Compound	Space group	Case	Functional	Remark	Result
Cr3Si-type Mo3Pt	-	copper on the platinum site, site fraction 1/8	r2SCAN+SOC	-	density of states within about 0.4 eV of the Fermi level 0.915 states/eV per atom
Ca3Mg2Ga4	C2/m	(110) surface, 12.4 Å film	PBEsol	-	density of states within about 0.2 eV of the Fermi level 0.685 states/eV per atom
hafnium titanium iodide (HfTiI6)	P-31m	neutral iodine monovacancy, supercell size: 24 atoms	HSE06	doubtful: the cells may differ in a second way, such as a distortion that only some of them made, so their differences needn't come from the stated change	net spin moment of the cell 5 μB; largest spin moment on one atom 1.578 μB
CsCl-type ScZn	-	(110)-oriented surface, film 11.7 angstroms in thickness	r2SCAN+D3(BJ)-ATM	-	work function 3.92 eV
yttrium germanide (Y2Ge)	P31m	-	PBEsol	-	density of states within about 0.4 eV of the Fermi level 1.228 states/eV per atom
MnFe3Co	Imm2	(100) surface, 4.8 Å film	PBEsol	doubtful: the cells may differ in a second way, such as a distortion that only some of them made, so their differences needn't come from the stated change	density of states within about 0.2 eV of the Fermi level 1.079 states/eV per atom; spin polarisation near the Fermi level -16.27 %; largest spin moment on one atom 3.463 μB
tin selenide (Sn3Se4)	-	gallium on the tin site (site 1 of 2) in a sheet, site fraction 1/12	PBEsol	-	work function 5.05 eV
Mg2Ag5Cu	Pbam	neutral Mg vacancy, 32-atom cell, from the pure elements	SCAN+rVV10	doubtful: it includes the strain energy of another functional's geometry	formation energy 1.63 eV
intermetallic UPtAl	P-62m	neutral uranium antisite on the platinum site (next to 3 Al and 6 U), relative to the pure elements, supercell of 27 atoms	PET-OMat-S (machine-learned potential)	-	formation energy 1.94 eV
barium magnesium tin germanide (Ba2Mg4Sn3Ge)	C222	gold on the magnesium site (site 3 of 3), site fraction 1/12	r2SCAN	-	density of states within about 0.4 eV of the Fermi level 0.317 states/eV per atom
Cd2ZnWO6	P21/c	-	HSE06	-	formation energy -1.58 eV per atom
anti-Th3P4-type Yb4As3	-	neutral xenon at an interstitial site, supercell size: 28 atoms	PBEsol	-	density of states within about 0.4 eV of the Fermi level 0.362 states/eV per atom
In3GaAl3N7	R3m	C substituting for N (site 3 of 7), 1 in 21	r2SCAN	-	lattice constant a 3.284 Å; lattice constant c 57.30 Å; mean distance from the doped site to its 4 nearest neighbours 2.041 Å; change in volume per atom 0.356 %
indium sulfide (In5S7)	C2/m	(110)-oriented surface, film 7.2 angstroms in thickness	HSE06	-	electron affinity 4.86 eV
intermetallic Co4Pt5Ni	P4/mmm	-	r2SCAN	-	calculated band gap 0.00 eV
KLaFe2O6	P4/mmm	Co substituting for Fe, 1 in 8	r2SCAN	-	density of states within about 0.4 eV of the Fermi level 0.163 states/eV per atom; spin polarisation near the Fermi level 14.45 %; net spin moment of the cell 28.85 μB; largest spin moment on one atom 3.298 μB
lanthanum cobalt bismuth antimonide (La4CoBiSb)	Amm2	-	BEEF-vdW	-	volume 30.9 Å³ per atom
A15 Ta3Au	Pm-3n	V substituting for Ta, 1 in 24	HSE06	-	substitution energy -0.54 eV
LaCoBC	P4/nmm	(100) surface, 9.3 Å film	HSE06	-	calculated band gap 0.00 eV
intermetallic Ta4Nb	I4/m	neutral tantalum antisite on the niobium site, supercell size: 25 atoms	HSE06	-	density of states within about 0.4 eV of the Fermi level 1.090 states/eV per atom
BiSb3Te6	Imm2	-	r2SCAN	-	volume 32.5 Å³ per atom
intermetallic Ir3PtGa4	P4/mmm	(110)-oriented surface, film 6.2 angstroms in thickness	r2SCAN	-	surface energy 1.66 J/m²
intermetallic IrCo3Ag3Cu	P-4m2	-	PBEsol+DMFT	-	largest lasting moment of a d shell in the paramagnet 1.731 μB; largest instantaneous moment of a d shell 1.909 μB
intermetallic NiCu3	P4/mmm	(110)-oriented surface, film 5.3 angstroms in thickness	PBEsol	-	density of states within about 0.2 eV of the Fermi level 0.859 states/eV per atom